DFT results

crystal & space group & functional & atomic volume [Å3/atom] \\
\hline
Ag2CuAu2 & I4mm & DFT-HSE06 & 17 \\
Au3Sb & Pm-3m & DFT-HSE06 & 19 \\